DFT results

Crystal, Symmetry, Case, Functional, Result
SnPtLu, "F4̄3m, cubic", -, LDA, volume 22.1 Å³ per atom
InCdMg₅NaO₈, "P1̄, triclinic", -, HSE06, calculated least direct gap 3.51 eV
NaLiTlBi, P4/nmm, -, r2SCAN, net magnetic moment 0.00 μB per atom
IrGaSe₃, "C2/m, monoclinic", -, r2SCAN+rVV10, density 7.87 g/cm³; energy above competing phases 80 meV/atom; cohesive energy 4.20 eV/atom
In₄TeSe₂, "Pnnm, orthorhombic", "temperature: 600, bands: hse06, carriers: electrons, doping: 19", perturbation theory (r2SCAN), "electronic permittivity, as AMSET was given it 14.0"
ZnAg₂SiTe₄, "I4̄2m, tetragonal", "temperature: 600, bands: hse06, carriers: electrons, doping: 19", "AMSET without the carriers' screening of phonons (r2SCAN's bands fitted to HSE06's, with spin-orbit coupling)", rate at which polar phonons scatter electrons in the pure crystal at 600 K 36.3 per ps; Seebeck coefficient with 10¹⁹ electrons per cm³ at 600 K by AMSET -224 μV/K
MgSi2O5, P2/c, -, "r2SCAN, harmonic", lowest optical phonon at Γ (negative if imaginary) by r2SCAN 33 cm⁻¹; highest phonon at Γ without the LO shift by r2SCAN 1209 cm⁻¹; lowest phonon among the waves that double the cell (negative if imaginary) by r2SCAN -16 cm⁻¹; top of the phonon spectrum by r2SCAN 1280 cm⁻¹
Zn₂Pd₅Sm, "I4/mmm, tetragonal", -, r2SCAN, resistivity at 300 K 16.1 μΩ cm
LiBa2GaP2S, I-4m2, -, r2SCAN, bulk modulus 53 GPa
Cu2Pd3O8, C2/m, -, r2SCAN+U, volume 11.1 Å³ per atom
Al₃Zn, "Pm3̄m, cubic", -, r2SCAN, volume 15.7 Å³ per atom
BeOsTa₄Si₂, "I4/mcm, tetragonal", -, PBEsol, density 13.82 g/cm³; energy above competing phases 134 meV/atom; states at Fermi level 0.61 per eV per atom
W₂LiO₆, "P4₂/mnm, tetragonal", -, r2SCAN, formation energy -2.29 eV per atom
MgSc₃O, "Pm3̄m, cubic", -, r2SCAN, bulk modulus 90 GPa
Al₅Nb, "R3̄c, rhombohedral", -, r2SCAN, formation energy -0.26 eV per atom
cubic boron arsenide, -, -, "r2SCAN with the gap of HSE06, with independent particles", film's extinction coefficient k at 193 nm 2.79; film's refractive index n at 193 nm 4.91